PBE+D3 predicts that stibioclaudetite (SbAsO3) in P21/c (remark: doubtful: it includes the strain energy of another functional's geometry) has an energy of mixing from As2O3 and Sb2O3 in the P21/c structure of -19.78 meV/atom.
PBE+D3 gives triclinic Sb3As5O12 in P1 (remark: doubtful: it includes the strain energy of another functional's geometry) an energy of mixing from As2O3 and Sb2O3 in the P21/c structure of 4.490 meV/atom.